| Compound | Space group | System | Functional | Shortest fluorine-silicon distance [Å] | Shortest fluorine-nickel distance [Å] | Shortest distance from F to any Si site of the undistorted host lattice [Å] |
|---|---|---|---|---|---|---|
| cubic NiSi2 | Fm-3m | F interstitial (F_i), F at its preferred site, with 8 Si and 6 Ni in its coordination shell | DFT-r2SCAN | 2.35 | 2.75 | 2.33 |